Computed values

AlP/GaP on GaP(001) by HSE06+SOC → conduction band offset (GaP relative to AlP) 0.612 eV, valence band offset (AlP relative to GaP) -0.598 eV, calculated band gap of AlP 2.204 eV, calculated band gap of GaP 2.218 eV; vs experiment: the interface of AlP with GaP (zincblende): valence band offset 0.55 eV (GaP's edge is the higher)
Pd(111)/CdF2(110) interface by r2SCAN+rVV10 (remark: this method failed a lab check: a work of adhesion's change between two substrates) → W_sep 1.06 J/m², work of adhesion (limited to the metal's work of cohesion) 1.06 J/m², Young's contact angle 116 °
PdBi2/GaS monolayer by r2SCAN+rVV10 → energy per unit area to separate the interface into unrelaxed slabs 0.263 J/m², interlayer distance 3.601 Å, contact work function 3.839 eV, E_vac(with sheet) − E_vac(without sheet) 0.070 eV
Pbca ZnAs(010) on Fm-3m CaF2(110) by r2SCAN+rVV10 → W_sep 0.49 J/m², shortest film–substrate distance 2.00 Å, interface dipole potential 1.46 eV
Cu3Al(100) on CsICl2(11-20) by r2SCAN+rVV10 with HSE06 band edges (remark: this method failed a lab check: a barrier's change between two metals on one substrate) → Ec − EF at the interface 1.53 eV, EF − Ev at the interface 1.68 eV
Cmcm ScGe(001) on P-6m2 InSe(0001) by r2SCAN+rVV10 (remark: this method failed a lab check: work of separation) → W_sep 0.48 J/m²
Ga2AsP(112) [zincblende (110)] deposited on ZnTe(110) by r2SCAN+rVV10 → W_sep 0.36 J/m², shortest film–substrate distance 2.34 Å, interface dipole potential 0.07 eV
Pt(111)/Sr-terminated SrZrO3(010) interface by r2SCAN+rVV10 → interfacial distance 2.40 Å
ScRe2 on Si(001) by r2SCAN with HSE06 band edges (remark: this method failed its lab check) → Ec − EF at the interface 0.32 eV, EF − Ev at the interface 0.80 eV
junction between Si0.25Ge0.75 and Si grown on Si0.5Ge0.5(001) by HSE06+SOC → conduction band offset (Si relative to Si0.25Ge0.75) -0.582 eV, valence band offset (Si0.25Ge0.75 relative to Si) 0.527 eV, calculated band gap of Si0.25Ge0.75 0.848 eV, calculated band gap of Si 0.793 eV
Al(001)/bixbyite-structured In2O3(110) interface by r2SCAN+rVV10 → interfacial distance 1.85 Å
PdSe2/In2Se3-oct heterobilayer by HSE06 with r2SCAN's spin-orbit shift → calculated band gap of In2Se3-oct 1.504 eV, calculated band gap of PdSe2 2.252 eV
ScB2(10-11) deposited on FeGa3(101) by r2SCAN+rVV10 (remark: this method failed a lab check: work of separation) → W_sep 3.26 J/m²
film of RhGa on 3C-SiC(100) by r²SCAN → γ_int 0.41 J/m²
Fd-3m ZrW2(111) on Pnnm FeAs2(001) by r2SCAN+rVV10 with HSE06 band edges (remark: this method failed a lab check: a barrier's change between two metals on one substrate) → Ec − EF at the interface 0.79 eV, EF − Ev at the interface 0.54 eV
V(100) deposited on Cr(100) by r2SCAN+rVV10 → W_sep 5.54 J/m², shortest film–substrate distance 2.56 Å, contact potential difference Φ(V) − Φ(Cr) 0.10 eV
In(101) on ReB2(11−20) (rhenium diboride structure) by r2SCAN+rVV10 → W_sep 2.57 J/m², work of adhesion (limited to the metal's work of cohesion) 1.03 J/m², Young's contact angle 0 °, interfacial distance 2.05 Å
film of TaIr3 on AlP(110) by r²SCAN → γ_int 0.47 J/m²
Si channel with an a-Ti0.8Ca0.2O1.8 dielectric by r2SCAN with hybrid band edges (remark: a learned potential made the glass; this method failed its lab check) → electron injection barrier 0.418 eV, hole injection barrier 3.389 eV
W(110) on PbF2(111) (fluorite structure) by r2SCAN+rVV10 (remark: this method failed a lab check: a work of adhesion's change between two substrates) → W_sep 1.07 J/m², work of adhesion (limited to the metal's work of cohesion) 1.07 J/m², Young's contact angle 137 °
YMg(100) deposited on LiBr(100) by r2SCAN+rVV10 (remark: this method failed a lab check: work of separation) → W_sep 0.89 J/m²
P-4m2 InGaP2(001) [zincblende (100)] on R-3m Cs2O(10-14) by r2SCAN+rVV10 with HSE06 band edges → valence band offset (InGaP2 relative to Cs2O) -0.02 eV, conduction band offset (InGaP2 relative to Cs2O) -0.50 eV
P-6m2 MoP(10-10) on P63/mmc Mg3BN3(10-10) by r2SCAN+rVV10 (remark: this method failed a lab check: work of separation) → W_sep 1.28 J/m²
junction between Ge and In0.0625Ga0.9375P0.6875Sb0.3125 grown on Ge(110) by HSE06+SOC → valence band offset (Ge relative to In0.0625Ga0.9375P0.6875Sb0.3125) 0.391 eV, calculated band gap of Ge 0.716 eV
film of TiAl3 on SiGe(110) by r2SCAN with HSE06 band edges (remark: this method failed its lab check) → Ec − EF at the interface 0.50 eV, EF − Ev at the interface 0.53 eV
MgGeAs2(001) deposited on Ge(100), fit 3 by r2SCAN+rVV10 → shortest cross-interface distance d_min 2.46 Å
B substituting for Ge or Si at the interface between Si0.5Ge0.5 and the Ge(001) substrate, incorporated dose: 0.78x10^14 at/cm2 by r²SCAN (remark: the alloy is an ordered stand-in) → interface segregation energy E_seg with respect to bulk Ge 0.02 eV, interfacial segregation energy relative to bulk Si0.5Ge0.5 -0.13 eV
film of cubic CdS(110) on InGaAs2(100) [zincblende (110)], fit 3 by r2SCAN+rVV10 with HSE06 band edges (remark: this method missed its lab check) → valence band offset (CdS relative to InGaAs2) -1.56 eV, conduction band offset (CdS relative to InGaAs2) -0.01 eV
Ga(010)/ThO2(111) interface by r2SCAN+rVV10 → interfacial distance 2.52 Å
film of SrVO3 on GaSb(100) by r2SCAN with HSE06 band edges (remark: this method failed its lab check) → Ec − EF at the interface 0.46 eV, EF − Ev at the interface 0.07 eV
film of AlP(110) on Si(110), fit 2 by r2SCAN+rVV10 with dielectric-dependent hybrid r2SCAN band edges (remark: this method missed its lab check) → valence band offset (AlP relative to Si) -1.23 eV, conduction band offset (AlP relative to Si) 0.21 eV; vs experiment: the interface of AlP with Si: valence band offset 1.35 eV (Si's edge is the higher)
Ni(001) on TiN(001) (rock salt structure) by r2SCAN+rVV10 → W_sep 2.92 J/m², work of adhesion (limited to the metal's work of cohesion) 2.92 J/m², Young's contact angle 90 °, interfacial distance 1.97 Å